Simulation summary

Q: What does r2SCAN + SOC give for hole transport in LiBa2ReN4 in P21/m, monoclinic?
A: The highest power factor over relaxation time (300 K) is 11 ×10¹⁰ W/(m K² s), the highest power factor over relaxation time (600 K) is 15 ×10¹⁰ W/(m K² s) and the highest power factor over relaxation time (900 K) is 16 ×10¹⁰ W/(m K² s).

Task: estimate the r2SCAN + SOC result for hole transport in BaIrP in P213, cubic (remark: The undoped crystal's own electrons and holes change the coefficient by 10 μV/K or more up to 10²¹ per cm³ at 300 K, up to 10²¹ at 600 K and up to 10²¹ at 900 K, and the second set's often at heavier doping and lower temperature too. Those values, of which some even have their sign reversed, hang on the overlap, and on giving electrons and holes the same relaxation time. r2SCAN can close a real gap. HSE06 gives these bands no gap).
Answer: highest power factor over relaxation time (300 K) 0.023 ×10¹⁰ W/(m K² s), highest power factor over relaxation time (600 K) 0.37 ×10¹⁰ W/(m K² s) and highest power factor over relaxation time (900 K) 0.99 ×10¹⁰ W/(m K² s)